Computed values

Crystal, Space group, System, Method, Remark, Result
monoclinic HfO2, P21/c, "Si on Hf's site next to W on Hf's site, net spin 0 μB at charge +2 and 1 μB at charge +1", HSE06 + one-dimensional multiphonon theory, "other routes probably dominate; such values missed their lab check badly, and real capture can be far faster", "direct multiphonon-emission cross section for conduction-band electron capture at room temperature, q = +2 2.9e-19 cm²; direct multiphonon-emission cross section for conduction-band electron capture at 150 K, q = +2 1.2e-19 cm²; direct multiphonon-emission cross section for conduction-band electron capture at 450 K, q = +2 1.3e-18 cm²; electron trapping coefficient at room temperature via direct multiphonon emission, trap charge state +2 prior to capture 2.7e-12 cm³/s; E_a of the electron capture cross section around 300 K, defect initially in charge state +2 0.08 eV"
amorphous Ga-Zn-O with Ga:Zn = 2:1, -, "O atom (bonded to 2 Ga and 1 Zn; 3.19 Å from the defect) at an O vacancy (charge +2; the missing O was bonded to 2 Ga and 1 Zn; nearest metals Ga at 2.0 Å, Ga at 2.3 Å, Zn at 2.5 Å, Ga at 3.1 Å and Ga at 3.4 Å)", r2SCAN meta-GGA, such values missed their lab check; a learned potential made the glass; includes a lasting rearrangement of the glass, C_Q(¹⁷O) 4.49 MHz; quadrupolar asymmetry parameter η_Q 0.15
fluorinated α-phase Al2O3(0001) with 10.2 F per square nanometre, -, "reaction Al* + 3 F* + 2 Hacnac(g) → Al vacancy + AlF(acnac)2(g) + 2 HF(g) (acnac = 4-iminopent-2-en-2-olate) at a top Al atom (originally bonded to 3 F and 3 O), restructured surface, 1.37 nm² supercell", ωB97M-V//r2SCAN+rVV10, "r2SCAN+rVV10 missed its lab check on which materials etch; the surface has many rebuilt forms, and lower ones may exist", overall reaction energy per atom removed 3.76 eV
indium gallium zinc oxide (InGaZnO4), P2/m, "V(O)-Zn(Ga), Ga and Zn ordered in rows, charge 0, spin 1/2, on the O site with 2 Ga and 2 Zn at a mean 1.99 Å, about Cs symmetry, nucleus: Zn with 4 O at 1.97 to 2.21 Å, with the most spin, mean of 2 alike", HSE06 hybrid DFT, this charge is never the stable one, quadrupole coupling constant of ⁶⁷Zn 26.3 MHz; electric field gradient asymmetry parameter 0.32; site spin magnetisation (Voronoi-cell integration) 0.216 electrons; local s-channel spin population (PAW-sphere projection) 0.042 electrons; l = 1 component of the spin population in the atom's PAW sphere 0.035 electrons; d-projected spin magnetization within the atom's PAW sphere 0.006 electrons
O4SiZr, I4_1/amd, Er(Si) center, r2SCAN meta-GGA, this charge state isn't settled, Bader charge on Er for defect charge state q = +3 2.11 e; Bader charge on Er for defect charge state q = +2 2.13 e; Bader charge on Er for defect charge state q = -1 2.12 e
gas-phase protolytic ligand exchange between Ga(CH3)3 and HN(CH3)2 forming Ga(N(CH3)2)(CH3)2 and CH4, -, -, transition-state theory with Eckart tunneling on ωB97M-V//ωB97X-D3(BJ), this method missed its lab check on rates, log10 of the ratio of reaction rate to collision rate at 100 °C in the high-pressure limit -12.9; log10 of the ratio of reaction rate to collision rate at 200 °C in the high-pressure limit -11.5; log10 of the ratio of reaction rate to collision rate at 300 °C in the high-pressure limit -10.4; log10 of the ratio of reaction rate to collision rate at 400 °C in the high-pressure limit -9.6
"Ru/Si-terminated CsCl-type RuSi(110) precovered with 14.4 Si per nm², with SiH3CH3 adsorbed", -, in-plane cell area 0.97 nm², RPBE//rev-vdW-DF2, the same calculation in rev-vdW-DF2 missed its lab check on clean surfaces; it may split as it lands; it binds differently on the clean surface, coverage-induced change in adsorption energy from the clean surface (positive if weaker) 1.02 eV
the reaction AlI3* → AlI2* + I* on Al-terminated Al3Ti(110) precovered with 15.0 F per nm², -, 1.4 nm² cell, harmonic transition-state theory on RPBE//rev-vdW-DF2, "the surface itself rearranges; it may split as it lands; the layer has a lower arrangement that the search missed; the layer rearranges into a higher form than its reference, and a lower one may exist; may include a further rebuilding of the surface; only an estimate, as no saddle converged; may be too fast, as any rise to the separated fragments isn't counted", log10 k_f(200 °C) in s⁻¹ -7.9; log10 k_f(300 °C) in s⁻¹ -4.4; log10 k_f(400 °C) in s⁻¹ -1.9
the sublimation 1/2 Ta2(C3H9NSi)2(NMe2)6(s) → TaC9H27N4Si(g) (C3H9NSi has SMILES C[Si](C)(C)[N-2]), -, "molecular crystal, space group P-1, 6 formula units per primitive cell", rev-vdW-DF2, this method missed its lab check on differences between like compounds; this functional's sublimation energies depend on the pseudopotentials, sublimation energy excluding zero-point and thermal contributions 136.7 kJ/mol; estimated sublimation enthalpy ΔH_sub at 298 K (static ΔE_sub − 2RT) 131.7 kJ/mol
gaseous PdCl2(PMe3), -, name: dichloro(trimethylphosphine)palladium, binary-encounter-Bethe (BEB) theory on G0W0 levels//ωB97X-D3(BJ), not checked against measurements, total electron impact ionisation cross-section at 10 eV 0.273 Å²; total electron impact ionisation cross-section at 12 eV 1.66 Å²; total electron impact ionisation cross-section at 15 eV 4.87 Å²; total electron impact ionisation cross-section at 20 eV 10.8 Å²; total electron impact ionisation cross-section at 30 eV 19.0 Å²; total electron impact ionisation cross-section at 50 eV 25.4 Å²
elementary step CCO* → CO* + C* on RuAl(110) with mixed Al/Ru termination, -, -, RPBE//rev-vdW-DF2, -, E_a from the adsorbed reactant 0.42 eV
gaseous silanol (SiH3(OH)), -, "O atom (bonded to H and Si), molecule in vacuo", all-electron r2SCAN ΔSCF on r2SCAN+rVV10 geometries, -, O 1s CLS relative to O coordinated to 2 H in an isolated H2O molecule -0.90 eV
LaAlO3 in the amorphous state, -, "reaction Al-O + H2S → Al-SH + H-O of one molecule with one Al-O bond, at one 1.73 Å bond picked for a low transition state, with the attacked Al bonded to 4 O, and the leaving O to 2 Al and 1 La at angles of 114° and 138° to the bond, at the transition state", r2SCAN+rVV10, a learned potential made the glass; other bonds change too; the attacked bond doesn't fully break, partial charge of the attacked aluminum from Bader analysis 2.49 e; Bader charge on the leaving O atom -1.61 e; AIM charge on the sulfur atom from the reactant molecule -0.10 e; Bader charge of the transferred hydrogen 0.09 e
"aqueous cleavage of the Ga-O bond of Ga(OH)2(H2O)-OSn(OH)3 (a cluster model of an oxide of In, Ga, Zn or Sn, such as IGZO or ITO) by acid hydrolysis with H3O⁺", -, "1 M etchant, +3 explicit H2O, hydrolytic cleavage", r2SCAN-D4/SMD//B3LYP-D4, "this method missed its lab check; includes the metal's uptake of water; the metal may hold too few waters; forms with a further bridge, which can be much lower, were left out", "TS ΔG relative to infinitely separated reactants, Ga-O cleavage and H transfer, 25 °C -39.5 kJ/mol; G(product complex) − G(separated reactants) at 25 °C -70.2 kJ/mol"
bare TiN(100), -, "ordered monolayer of the alcohol C8H18O (R-OH → RO* + ½ H2, R = octyl), 3.2 molecules per nm², 2 per cell", BEEF-vdW on rev-vdW-DF2 geometries, this kind of calculation missed its lab check; such changes were mostly too negative, coating-induced work function change 0.44 eV
reaction CN* → C* + N* on Ir(211) precovered with 3.7 CHC per nm², -, in-plane cell area 1.09 nm², harmonic transition-state theory on RPBE//rev-vdW-DF2, "the barrier may be far too high, as the path may not begin at the reactant's lowest pose; the layer rearranges into a higher form than its reference, and a lower one may exist; the search may have missed a lower arrangement of the layer", "log10 k_f(200 °C) in s⁻¹ -10.5; log10 k_f(300 °C) in s⁻¹ -6.5; log10 k_f(400 °C) in s⁻¹ -3.8; log10(k_rev/s⁻¹) at 300 °C, per site at unit coverages 1.3"
interstitial Cl in amorphous In-Ga oxide (In:Ga = 1:2), -, "at a site where it rests at charge -1 as a chloride ion, with Cl bonded to Ga at 2.45 Å, In at 2.84 Å, In at 2.99 Å, Fermi level at the conduction band minimum, against ½Cl2", HSE06 hybrid DFT, a learned potential made the glass; not checked against measurements; one site in one model; includes a lasting rearrangement of the glass, "defect formation energy, q = -1 -0.64 eV"
Al3Hf, I4/mmm, "jump of one host Hf atom into a neighboring Hf vacancy, 3.92 Å jump with fractional vector 0, -1, 0, D022 structure", RPBE + a wind-force scattering model, the same calculation in r2SCAN missed its lab check; may depend on the cell's size; another atom leaves its site on the way; its sign is often wrong in transition metals, "K (= Z*_w·ρ, j ∥ jump direction, negative along the electron flow) -355 μΩ·cm"
m-O2Zr, -, "O(i)-Nb(Zr), charge -2, spin 1/2, about C1 symmetry, nucleus: O with 2 Zr at 2.05 to 2.08 Å and 1 Nb at 2.14 Å, 2.14 Å from the atom with the most spin", HSE06 hybrid DFT, -, ¹⁷O isotropic hyperfine coupling constant 0.63 MHz; ¹⁷O dipolar hyperfine coupling T (A∥ = a_iso + 2T) -2.52 MHz; ¹⁷O quadrupolar coupling constant C_Q 2.54 MHz; electric field gradient asymmetry parameter 0.39; site spin magnetisation (Voronoi-cell integration) 0.015 electrons; l = 1 component of the spin population in the atom's PAW sphere -0.001 electrons
an O vacancy near the interface of orthorhombic HfO2(100) on amorphous SiO2, -, "0.3 Å into the orthorhombic HfO2 from interface 1, at a site bonded to 2 Hf + 1 Si, Fermi level at the VBM of orthorhombic HfO2, against O2 molecules", HISS, one site in one model; not checked against measurements, formation energy (q = +2) -3.01 eV; formation energy (q = 0) 5.90 eV; formation energy (q = -1) 11.64 eV; formation energy (q = -2) 17.51 eV
Ni3Si, Pm-3m, "Cd on Si's site, rich limits set by the pure elements or spontaneous vacancies, ignoring other compounds", r2SCAN meta-GGA, not checked against measurements, "solution energy of Cd under Ni-rich conditions, relative to bulk Cd 1.01 eV; solution energy of Cd under Si-rich conditions, relative to bulk Cd 2.75 eV"
4H-SiC, P63mc, "Cl on C's site next to vanadium (V, which isn't a vacancy) on Si's site, on the quasi-cubic site of C and the quasi-cubic site of Si, net spin 3 μB at charge +1 and 2 μB at charge 0", r2SCAN meta-GGA, "the spin is unsure; such barriers missed their lab check, and real ones can be far lower", "classical barrier to electron trapping by the defect in charge state +1, from configuration-coordinate curves 0.03 eV; Marcus electron-capture barrier, q = +1 0.00 eV"
CH4(ads) on CH3-precovered Rh(211) with a CH3 areal density of 7.5 × 10^14 cm⁻², -, in-plane cell area 1.07 nm², rev-vdW-DF2, this method missed its lab check on clean surfaces, ΔE_ads (negative for stable adsorption) -0.13 eV; coverage-induced change in adsorption energy from the clean surface (positive if weaker) 0.11 eV
iridium oxide (IrO2), P4_2/mnm, "He trapped at a vacancy of O, 5 O and 2 Ir around the helium atom", PBEsol on rescaled r2SCAN geometries, not checked against measurements, "binding energy of interstitial helium to the vacancy excluding ZPE (positive for attraction) 0.16 eV; E_b(He–vacancy) for interstitial He (positive = bound, incl. r²SCAN ZPE) 0.17 eV"
bare Ni(111), -, "ordered monolayer of the alkyne C8H6 (R-C≡CH → RCC* + ½ H2, R = phenyl), 4.81 molecules per nm², 2 per cell", BEEF-vdW on rev-vdW-DF2 geometries, this kind of calculation missed its lab check; such changes were mostly too negative, coating-induced work function change -1.25 eV
amorphous indium gallium zinc oxide with an atomic ratio of In:Ga:Zn = 1:4:1, -, "O atom (neighbours Ga at 1.91 Å (which has 5 O), In at 2.06 Å (5 O), In at 2.16 Å (6 O)), no defects, quench #3, broadening = 1 eV, energy calibrated to expt. ZnO peak", r2SCAN with a full core hole, such values missed their lab check; a learned potential made the glass, leading-edge position of the O K-edge XAS at σ_abs = 0.25 Mb 531.66 eV; absorption-weighted mean photon energy ⟨E⟩ at the O K edge from 528 to 548 eV 538.47 eV; O K-edge XANES peak energy (peak 1 of 2) 533.4 eV; absorption peak position E_peak at the O K edge (peak 2 of 2) 538.8 eV
SiH3SiH2SiH2 adsorbed on Ni/Si-terminated NiSi(111) precovered with 1.9 dmap per nm², -, "1.54 nm² cell, dmap: 1-dimethylamino-2-propoxide", RPBE//rev-vdW-DF2, the same calculation in rev-vdW-DF2 missed its lab check on clean surfaces; the layer has a lower arrangement that the search missed; the clean surface's cell may differ in width, coverage-induced change in adsorption energy from the clean surface (positive if weaker) -0.48 eV
aluminum nitride (AlN), -, "Cr(Al) center, charge +2, spin 1/2, about Cs symmetry, nucleus: Al with 4 N at 1.87 to 1.97 Å, 3.12 Å from the atom with the most spin, mean of 2 alike", PBEsol on HSE06 geometries, -, e²qQ/h of ²⁷Al 7.92 MHz; site spin magnetisation (Voronoi-cell integration) 0.006 electrons
"breaking of the Ge-O bond in a cluster model of GeO2, Ge(OH)3-OGe(OH)3, on reaction with H3PO4 in the aqueous phase", -, "4 additional explicit H₂O, etchant at 1 mol L⁻¹, associative reaction path", ωB97M-V/SMD//B3LYP-D4, this method missed its lab check, "gas-phase electronic component of the free-energy barrier at 25 °C -111.1 kJ/mol; ΔΔG‡_solv (continuum model, 25 °C) 60.9 kJ/mol; ΔZPVE term in ΔG‡ (25 °C) 14.9 kJ/mol; finite-temperature enthalpy correction to the Gibbs free energy barrier (without ZPVE) at 25 °C -8.4 kJ/mol; ΔG‡ − ΔH‡ at 25 °C (entropic term, −TΔS‡) 77.9 kJ/mol"
gallium arsenide (GaAs), -, "Mg(Ga)-As(Ga), charge +1, atom: As with 4 As at 2.44 to 2.49 Å, part of the defect", HSE06 ΔSCF on r2SCAN geometries, such values missed their lab check; one k-point can split like atoms by about 0.3 eV, As 3d core-electron binding energy shift (ΔCEBE) relative to the pristine lattice 2.25 eV
molybdenum carbide (Mo2C), Pbcn, "vacancy-mediated migration of Cd, on the Mo site, paired with a V_Mo, axes a < c < b, rich limits from the pure elements or spontaneous vacancy formation, competing phases ignored", RPBE on r2SCAN geometries, the same calculation in r2SCAN missed its lab check; diffusion in real samples may be far faster, Mo-rich activation energy for diffusion via equilibrium vacancies 4.96 eV; C-rich activation energy for diffusion via equilibrium vacancies 4.69 eV
polar orthorhombic (Pca21) HfO2 with Y on 6.25% of the cation sites and W on 3.12% of the cation sites, -, "stress-free, one quasi-random Hf29Y2WO64 cell", HSE06 hybrid DFT, -, "mean static relative permittivity at constant strain 21.8; static k value along the long a-axis at fixed strain 19.0; static dielectric constant along b at fixed strain 23.9; static dielectric tensor component ε_33 at fixed strain, with 3 along the polar axis c 22.6"